Crystal	Space group	Functional	Remark	Result
O₄PbSr₃	#221	HSE	-	calculated energy band gap 2.17 eV
RhCo3Ni2Al6	I4/mmm	r²SCAN	doubtful	lowest optical phonon frequency at Γ (imaginary shown as negative) 150.2 cm^-1